Computed values

- Y5Rh4Au (P4/mmm): r²SCAN formation energy -0.88 eV/atom
- MnPdAu4 (C2/m): r²SCAN nearest neighbours (Au–Au) 2.79 Å, nearest neighbours (Mn–Au) 2.79 Å, nearest neighbours (Mn–Pd) 2.80 Å